DFT results

1. gas-phase dissociation InMe(nBu)⁻ → InMe⁻ + nBu: ωB97M-V//ωB97X-D3(BJ) (remark: not checked against measurements) dissociation energy at 0 K 2.11 eV
2. gas-phase dissociation Al(iBu)Cl2⁻ → AlCl2 + iBu⁻: ωB97M-V//ωB97X-D3(BJ) (remark: not checked against measurements) dissociation energy at 0 K 4.18 eV